{"formula": "HfCp(NMe2)3 adsorbed on bare NiAl(110)", "case": "intact molecule, surface coverage 1.08 nm^-2", "xc": "vdW-DF2", "d_min(N_ads-Al_surf) [Å]": 2.18}
{"formula": "SiH2(NMe2)2 adsorbed on amorphous Al2O3 with 7.2 OH per nm²", "case": "coverage 0.90 per nm², intact", "xc": "r²SCAN+rVV10", "remark": "one small patch, and a learned potential made the glass; the surface is metastable, as it has a lower form", "d_min(N_ads-Al_surf) [Å]": 2.08, "maximum adsorption-induced Si–N bond length change [Å]": 0.099, "maximum adsorption-induced C–N bond length change [Å]": 0.045, "maximum adsorption-induced Si–H bond length change [Å]": -0.021}
{"formula": "N2 surface species on an Al3Ti(110) slab with aluminum termination", "xc": "rev-vdW-DF2", "d_min(N–Al), adsorbate N to surface Al [Å]": 1.95, "d_min(N–Ti), adsorbate N to surface Ti [Å]": 2.14, "N-N bond length of the adsorbed species [Å]": 1.44}
{"formula": "CH3C(CH3)N adsorbed on Al-terminated Al3Ta(110)", "xc": "rev-vdW-DF2", "d_min(N–Al), adsorbate N to surface Al [Å]": 1.94, "C-C bond length of the adsorbed species [Å]": 1.50, "r(C–N) within the adsorbate [Å]": 1.29}